1. GeO4Pd (C2/m): r2SCAN with spin–orbit coupling 900 K thermoelectric power (TEP) without doping -461 μV K⁻¹
2. PoYb (Fm-3m): r2SCAN with spin–orbit coupling (remark: The undoped crystal's own electrons and holes change the coefficient by 10 μV/K or more up to 10²¹ per cm³ at 300 K, up to 10²¹ at 600 K and up to 10²¹ at 900 K, and the second set's often at heavier doping and lower temperature too. Those values, of which some even have their sign reversed, hang on the overlap, and on giving electrons and holes the same relaxation time. r2SCAN can close a real gap. HSE06 gives these bands a gap of 0.45 eV; The holes are so heavy that they may hop rather than move in bands, which the calculation assumes) 300 K thermoelectric power (TEP) without doping -72 μV K⁻¹, 600 K thermoelectric power (TEP) without doping -76 μV K⁻¹, 900 K thermoelectric power (TEP) without doping -78 μV K⁻¹
3. Sr2CaTe3 (P-3m1): r2SCAN with spin–orbit coupling Seebeck coefficient Sa of the undoped material at 900 K -289 μV K⁻¹
4. AsCa2 (I4/mmm): r2SCAN with spin–orbit coupling (remark: The undoped crystal's own electrons and holes change the coefficient by 10 μV/K or more up to 10²¹ per cm³ at 300 K, up to 10²¹ at 600 K and up to 10²¹ at 900 K, and the second set's often at heavier doping and lower temperature too. Those values, of which some even have their sign reversed, hang on the overlap, and on giving electrons and holes the same relaxation time. r2SCAN can close a real gap. HSE06 gives these bands a gap of 0.39 eV) Seebeck coefficient Sa of the undoped material at 300 K -26 μV K⁻¹, Seebeck coefficient Sa of the undoped material at 600 K -33 μV K⁻¹, Seebeck coefficient Sa of the undoped material at 900 K -39 μV K⁻¹, intrinsic Seebeck coefficient along the c axis at 300 K 156 μV K⁻¹, intrinsic Seebeck coefficient along the c axis at 600 K 150 μV K⁻¹, intrinsic Seebeck coefficient along the c axis at 900 K 104 μV K⁻¹
5. InSbSeSn (R3m): HSE06 with spin–orbit coupling 300 K thermoelectric power (TEP) without doping 27 μV K⁻¹, 600 K thermoelectric power (TEP) without doping 25 μV K⁻¹, 900 K thermoelectric power (TEP) without doping 20 μV K⁻¹
6. PtSbSi (Pbca): r2SCAN with spin–orbit coupling (remark: The undoped crystal's own electrons and holes change the coefficient by 10 μV/K or more up to 10¹⁸ per cm³ at 300 K, up to 10¹⁹ at 600 K and up to 10²⁰ at 900 K, and the second set's often at heavier doping and lower temperature too. Those values hang on the gap, and on giving electrons and holes the same relaxation time. HSE06 gives these bands a gap of 0.40 eV) Seebeck coefficient Sa of the undoped material at 300 K 81 μV K⁻¹, Seebeck coefficient Sa of the undoped material at 600 K 94 μV K⁻¹, Seebeck coefficient Sa of the undoped material at 900 K 80 μV K⁻¹, intrinsic Sbb(300 K) 291 μV K⁻¹, intrinsic Sbb(600 K) 162 μV K⁻¹, intrinsic Sbb(900 K) 98 μV K⁻¹
7. niobium oxide diiodide (NbOI2) (C2): r2SCAN with spin–orbit coupling (remark: The undoped crystal's own electrons and holes change the coefficient by 10 μV/K or more up to 10¹⁹ per cm³ at 900 K, and the second set's often at heavier doping and lower temperature too. Those values, of which some even have their sign reversed, hang on the gap, and on giving electrons and holes the same relaxation time. r2SCAN usually makes a gap too narrow. HSE06 gives these bands a gap of 1.61 eV) 600 K thermoelectric power (TEP) without doping -467 μV K⁻¹, 900 K thermoelectric power (TEP) without doping -366 μV K⁻¹
8. NaSe2Sm (R-3m): r2SCAN with spin–orbit coupling Seebeck coefficient Sa of the undoped material at 900 K -514 μV K⁻¹, intrinsic Seebeck coefficient along the c axis at 900 K -413 μV K⁻¹
9. half-Heusler AuHoSn: r2SCAN with spin–orbit coupling (remark: The undoped crystal's own electrons and holes change the coefficient by 10 μV/K or more up to 10²⁰ per cm³ at 300 K, up to 10²⁰ at 600 K and up to 10²⁰ at 900 K, and the second set's often at heavier doping and lower temperature too. Those values, of which some even have their sign reversed, hang on the overlap, and on giving electrons and holes the same relaxation time. r2SCAN can close a real gap. In the DFT code and without spin-orbit coupling, HSE06 gives these bands a gap of 0.21 eV) 300 K thermoelectric power (TEP) without doping -39 μV K⁻¹, 600 K thermoelectric power (TEP) without doping -41 μV K⁻¹, 900 K thermoelectric power (TEP) without doping -44 μV K⁻¹
10. BaCaAg2P2 (P-3m1): HSE06 with spin–orbit coupling Seebeck coefficient Sa of the undoped material at 300 K 577 μV K⁻¹, Seebeck coefficient Sa of the undoped material at 600 K 284 μV K⁻¹, Seebeck coefficient Sa of the undoped material at 900 K 189 μV K⁻¹, intrinsic Seebeck coefficient along the c axis at 300 K -115 μV K⁻¹, intrinsic Seebeck coefficient along the c axis at 600 K -38 μV K⁻¹, intrinsic Seebeck coefficient along the c axis at 900 K -25 μV K⁻¹
11. MgS4Ta2 (Imm2): HSE06 with spin–orbit coupling Seebeck coefficient Sa of the undoped material at 300 K -135 μV K⁻¹, Seebeck coefficient Sa of the undoped material at 600 K -63 μV K⁻¹, Seebeck coefficient Sa of the undoped material at 900 K -23 μV K⁻¹, intrinsic Sbb(300 K) -43 μV K⁻¹, intrinsic Sbb(600 K) -61 μV K⁻¹, intrinsic Sbb(900 K) -61 μV K⁻¹
12. ordered Ga0.875Al0.125Sb (F-43m): r2SCAN with spin–orbit coupling (remark: The undoped crystal's own electrons and holes change the coefficient by 10 μV/K or more up to 10¹⁸ per cm³ at 600 K and up to 10¹⁹ at 900 K, and the second set's often at heavier doping and lower temperature too. Those values, of which some even have their sign reversed, hang on the gap, and on giving electrons and holes the same relaxation time. r2SCAN usually makes a gap too narrow. HSE06 gives these bands a gap of 0.76 eV) 300 K thermoelectric power (TEP) without doping -450 μV K⁻¹, 600 K thermoelectric power (TEP) without doping -221 μV K⁻¹, 900 K thermoelectric power (TEP) without doping -162 μV K⁻¹
13. Ba2O3Pt (Immm): r2SCAN with spin–orbit coupling (remark: The undoped crystal's own electrons and holes change the coefficient by 10 μV/K or more up to 10¹⁸ per cm³ at 300 K, up to 10²⁰ at 600 K and up to 10²⁰ at 900 K, and the second set's often at heavier doping and lower temperature too. Those values, of which some even have their sign reversed, hang on the gap, and on giving electrons and holes the same relaxation time. r2SCAN usually makes a gap too narrow. HSE06 gives these bands a gap of 1.71 eV) 300 K thermoelectric power (TEP) without doping -470 μV K⁻¹, 600 K thermoelectric power (TEP) without doping -296 μV K⁻¹, 900 K thermoelectric power (TEP) without doping -229 μV K⁻¹
14. Al2Fe3Si4 (Cmcm): r2SCAN with spin–orbit coupling (remark: The undoped crystal's own electrons and holes change the coefficient by 10 μV/K or more up to 10²¹ per cm³ at 300 K, up to 10²¹ at 600 K and up to 10²¹ at 900 K, and the second set's often at heavier doping and lower temperature too. Those values hang on the overlap, and on giving electrons and holes the same relaxation time) Seebeck coefficient Sa of the undoped material at 300 K -1 μV K⁻¹, Seebeck coefficient Sa of the undoped material at 600 K 1 μV K⁻¹, Seebeck coefficient Sa of the undoped material at 900 K 5 μV K⁻¹, intrinsic Sbb(300 K) 14 μV K⁻¹, intrinsic Sbb(600 K) 21 μV K⁻¹, intrinsic Sbb(900 K) 23 μV K⁻¹
15. ordered Hg0.5Cd0.5Te (P-4m2): HSE06 with spin–orbit coupling Seebeck coefficient Sa of the undoped material at 300 K -590 μV K⁻¹, Seebeck coefficient Sa of the undoped material at 600 K -286 μV K⁻¹, Seebeck coefficient Sa of the undoped material at 900 K -188 μV K⁻¹, intrinsic Seebeck coefficient along the c axis at 300 K -586 μV K⁻¹, intrinsic Seebeck coefficient along the c axis at 600 K -284 μV K⁻¹, intrinsic Seebeck coefficient along the c axis at 900 K -186 μV K⁻¹
16. Cl4Cs2I2Pd (I4/mmm): HSE06 with spin–orbit coupling 900 K thermoelectric power (TEP) without doping -633 μV K⁻¹